Task: estimate the PBEsol result for LaLuO3 (space group Pnma).
Answer: maximum distance from La to its first-shell neighbors 3.029 Å